Simulation summary

At the r2SCAN+D4 level, the sodium magnesium antimonide NaMgSb (No. 129) (remark: doubtful: it includes the strain energy of another functional's geometry) shows a formation energy from the elements of -0.7 eV/atom. According to HSE, a chlorine-for-selenium substitution (Cl_Se) in chalcopyrite copper indium diselenide (No. 122) (1/16 substitution) (remark: doubtful: it includes the strain energy of another functional's geometry) has a ΔE_sub of 1.0 eV.